{"compound": "Ga vacancy with added 2 H near the interface of amorphous SiO2 on amorphous InGaZnO4 (model 2)", "system": "a-InGaZnO4 side of interface 1, d = 2.4 Å", "method": "r²SCAN", "remark": "one site in one model; a metastable level in HSE06; the defect moves or rebonds away from this site; includes a wider rearrangement of the stack; the same calculation in HSE06 missed its lab check", "thermodynamic transition level ε(+3/+2) relative to the valence band maximum of amorphous InGaZnO4 [eV]": 0.22, "thermodynamic transition level ε(+2/+1) relative to the valence band maximum of amorphous InGaZnO4 [eV]": 0.24, "thermodynamic transition level ε(+1/0) relative to the valence band maximum of amorphous InGaZnO4 [eV]": 0.99}